Q: What does r2SCAN+rVV10 give for one Sc atom on free-standing monolayer 1T-PtSe2 with one Se vacancy in the upper face (at the transition state for passing through)?
A: The h above the central plane of the sheet is 0.24 angstrom, the q_Bader(Sc) is 1.70 e, the Hirshfeld moment on Sc is 0.08 Bohr magnetons, the net magnetic moment (spin) is 1 Bohr magnetons, the nearest-neighbor Sc–Pt distance is 2.47 angstrom and the nearest-neighbor Sc–Se distance is 2.63 angstrom.

Q: What does r2SCAN+rVV10 give for single Mg atom on freestanding 1T-HfSe2 monolayer with one Se vacancy in the top Se layer (at the transition state for passing through)?
A: The h above the central plane of the sheet is 0.16 angstrom, the q_Bader(Mg) is 1.62 e, the nearest-neighbor Mg–Se distance is 2.44 angstrom, the nearest-neighbor Mg–Hf distance is 3.00 angstrom and the deformation energy, E_def, of the 2D sheet is 3.25 eV.

Task: estimate the r2SCAN+rVV10 result for single Zn atom on freestanding 1T-SnS2 monolayer with one S vacancy in the top S layer (where it lands from above) (remark: this method missed its lab check).
Answer: h above the central plane of the sheet 1.61 angstrom

Q: What does r2SCAN+rVV10 give for one Li atom on free-standing monolayer GaSe with one Se vacancy in the upper face (where it lands from above) (remark: this method missed its lab check)?
A: The h above the central plane of the sheet is 3.51 angstrom.

Q: What does r2SCAN+rVV10 give for single Sn atom on suspended single-layer 1H-WSe2 with one V_Se in the top face (at the transition state for passing through)?
A: The h above the central plane of the sheet is -1.02 angstrom, the q_Bader(Sn) is 0.51 e, the Hirshfeld moment on Sn is 0.02 Bohr magnetons, the net magnetic moment (spin) is 0 Bohr magnetons, the nearest-neighbor Sn–Se distance is 2.38 angstrom and the nearest-neighbor Sn–W distance is 2.44 angstrom.

Q: What does r2SCAN+rVV10 give for single Na atom on suspended single-layer 1H-MoTe2 with one V_Te in the top face (at the transition state for passing through)?
A: The h above the central plane of the sheet is -1.86 angstrom, the q_Bader(Na) is 0.79 e, the Hirshfeld moment on Na is 0.01 Bohr magnetons, the net magnetic moment (spin) is 1 Bohr magnetons, the nearest-neighbor Na–Te distance is 2.59 angstrom and the nearest-neighbor Na–Mo distance is 3.02 angstrom.

Q: What does rev-vdW-DF2 give for single Cr atom on suspended single-layer 1H-NbS2 with one V_S in the top face (at the transition state for passing through)?
A: The h above the central plane of the sheet is -0.55 angstrom, the q_Bader(Cr) is 0.82 e, the Hirshfeld moment on Cr is 0.85 Bohr magnetons, the net magnetic moment (spin) is 0.95 Bohr magnetons, the nearest-neighbor Cr–S distance is 2.19 angstrom and the nearest-neighbor Cr–Nb distance is 2.60 angstrom.

Task: estimate the r2SCAN+rVV10 result for single Sb atom on freestanding 1T-ZrS2 monolayer with one S vacancy in the top S layer (where it lands from above) (remark: this method missed its lab check).
Answer: h above the central plane of the sheet 2.04 angstrom

Q: What does r2SCAN+rVV10 give for Cs adatom on a free-standing 1H-MoS2 monolayer with a nearest-neighbour S divacancy in the top layer (where it lands from below) (remark: this method missed its lab check)?
A: The h above the central plane of the sheet is -4.41 angstrom.

Task: estimate the r2SCAN+rVV10 result for In adatom on a free-standing 1H-MoS2 monolayer with a nearest-neighbour S divacancy in the top layer (where it lands from above) (remark: this method missed its lab check).
Answer: h above the central plane of the sheet 2.90 angstrom

Q: What does r2SCAN+rVV10 give for one Ru atom on free-standing monolayer 1H-MoSe2 with a vacancy of one Mo and three of its Se neighbours (cut from the upper face) (where it lands from above) (remark: this method missed its lab check)?
A: The h above the central plane of the sheet is 0.20 angstrom.

Task: estimate the r2SCAN+rVV10 result for one K atom on free-standing monolayer 1H-WSe2 with one Se vacancy in the upper face (where it lands from below) (remark: this method missed its lab check).
Answer: h above the central plane of the sheet -4.21 angstrom

Q: What does r2SCAN+rVV10 give for isolated Rh atom on defective free-standing ML GaS (one V_S, upper face) (at the transition state for passing through)?
A: The h above the central plane of the sheet is -1.58 angstrom, the q_Bader(Rh) is -0.10 e, the Hirshfeld moment on Rh is 0.51 Bohr magnetons, the net magnetic moment (spin) is 1 Bohr magnetons, the nearest-neighbor Rh–Ga distance is 2.27 angstrom and the nearest-neighbor Rh–S distance is 2.29 angstrom.

Task: estimate the r2SCAN+rVV10 result for single Pd atom on suspended single-layer 1H-MoS2 with one V_S in the top face (at the transition state for passing through).
Answer: h above the central plane of the sheet -0.39 angstrom, q_Bader(Pd) -0.10 e, Hirshfeld moment on Pd 0.03 Bohr magnetons, net magnetic moment (spin) 0 Bohr magnetons, nearest-neighbor Pd–S distance 2.23 angstrom and nearest-neighbor Pd–Mo distance 2.40 angstrom

Q: What does r2SCAN+rVV10 give for one Bi atom on free-standing monolayer h-BN with a single N vacancy (at the transition state for passing through)?
A: The h above the central plane of the sheet is 0.05 angstrom, the q_Bader(Bi) is -0.17 e, the Hirshfeld moment on Bi is 0.00 Bohr magnetons, the net magnetic moment (spin) is 0 Bohr magnetons, the nearest-neighbor Bi–B distance is 1.99 angstrom and the deformation energy, E_def, of the 2D sheet is 6.45 eV.

Q: What does r2SCAN+rVV10 give for single Zn atom on suspended single-layer 1H-WS2 with one V_S in the top face (at the transition state for passing through)?
A: The h above the central plane of the sheet is -1.64 angstrom, the q_Bader(Zn) is 0.63 e, the Hirshfeld moment on Zn is 0.09 Bohr magnetons, the net magnetic moment (spin) is 2 Bohr magnetons, the nearest-neighbor Zn–S distance is 2.09 angstrom and the nearest-neighbor Zn–W distance is 2.43 angstrom.

Task: estimate the r2SCAN+rVV10 result for single Fe atom on suspended single-layer 1H-MoTe2 with one V_Te in the top face (where it lands from below) (remark: this method missed its lab check).
Answer: h above the central plane of the sheet -2.75 angstrom

Q: What does r2SCAN+rVV10 give for one Cr atom on free-standing monolayer 1H-WS2 with a vacancy of one W and three of its S neighbours (cut from the upper face) (where it lands from above) (remark: this method missed its lab check)?
A: The h above the central plane of the sheet is -0.09 angstrom.

Task: estimate the r2SCAN+rVV10 result for single Ir atom on unsupported 1H-phase WSe2 monolayer with one substitutional O at an upper-face Se site (where it lands from above) (remark: this method missed its lab check).
Answer: h above the central plane of the sheet 2.27 angstrom

Q: What does r2SCAN+rVV10 give for single Ru atom on suspended single-layer 1H-MoTe2 with one V_Te in the top face (at the transition state for passing through)?
A: The h above the central plane of the sheet is -2.52 angstrom, the q_Bader(Ru) is -0.20 e, the Hirshfeld moment on Ru is 0.55 Bohr magnetons, the net magnetic moment (spin) is 0 Bohr magnetons, the nearest-neighbor Ru–Te distance is 2.45 angstrom and the nearest-neighbor Ru–Mo distance is 2.62 angstrom.

Task: estimate the r2SCAN+rVV10 result for single Ru atom on suspended single-layer 1H-WS2 with one V_S in the top face (where it lands from below) (remark: this method missed its lab check).
Answer: h above the central plane of the sheet -2.71 angstrom

Task: estimate the r2SCAN+rVV10 result for one Rh atom on free-standing monolayer InSe with one Se vacancy in the upper face (at its deepest site).
Answer: h above the central plane of the sheet 0.10 angstrom, q_Bader(Rh) -0.77 e, Hirshfeld moment on Rh 0.37 Bohr magnetons, net magnetic moment (spin) 1 Bohr magnetons and nearest-neighbor Rh–In distance 2.58 angstrom

Q: What does r2SCAN+rVV10 give for one Y atom on free-standing monolayer 1H-MoS2 with O in place of one S of the upper face (where it lands from above) (remark: this method missed its lab check)?
A: The h above the central plane of the sheet is 2.57 angstrom.

Q: What does r2SCAN+rVV10 give for Fe adatom on free-standing 1H-WS2 monolayer with a WS_3 vacancy cut from the upper face, one W removed with three of its S neighbours (where it lands from below) (remark: this method missed its lab check)?
A: The h above the central plane of the sheet is -0.21 angstrom.